Simulation summary

| compound | space group | system | functional | remark | result | lab value |
|---|---|---|---|---|---|---|
| Ta2O5 | Pmmn | (010) surface, 13.0 Å film | PBE | - | calculated band gap 1.0 eV | bulk Ta2O5 (orthorhombic): band gap 4.1 eV |
| Cd3 Mg1 O4(010) surface | Cm, No. 8 | 7.1 Å thick film | r2SCAN | doubtful: it includes the strain energy of another functional's geometry | surface energy σ 1.0 J/m² | - |